DFT results

[HSE06 hybrid DFT] RuFeTa₆ (C2/m, monoclinic): enthalpy of formation = -0.03 eV per atom
[DFT (PBEsol)] Ga₂CuPd₃(010) (Ibam, orthorhombic), 6.6 Å film: surface energy = 1.22 J m-2
[DFT (PBEsol)] PtCa₂O₄ (Pbam, orthorhombic): conduction-band effective mass = 1.00 m0
[PET-OMat-S (machine-learned potential)] MoW₃S₅Te₃ (Pm, monoclinic), neutral S-site vacancy (V_S) (site 2 of 5), 24-atom cell, from the pure elements (remark: doubtful: it includes the strain energy of another functional's geometry): formation energy E_f = 3.11 eV